First-principles data

ordered Mg0.4Cd0.4Hg0.2Se (P3m1), +3% biaxial strain parallel to (11-20), zero out-of-plane strain
functional: DFT-PBE
strain energy per atom: 14.52 meV atom⁻¹
direction-averaged in-plane stress σip (positive for tension): 2.641 GPa

Mg6CdZnO8 (P2/m), +1% biaxial strain in the (010) plane
functional: vdW-DF-C09
strain energy per atom: 2.143 meV atom⁻¹
direction-averaged in-plane stress σip (positive for tension): 3.337 GPa

2H-silicon carbide, +2.4% biaxial strain parallel to (10-10), zero out-of-plane strain
functional: MEAM (force field)
strain energy per atom: 20.32 meV atom⁻¹
direction-averaged in-plane stress σip (positive for tension): 12.46 GPa

Cu2ZnSnS4 (I-42m), +0.8% biaxial strain in the (100) plane
functional: DFT-PBE
strain energy per atom: 0.617 meV atom⁻¹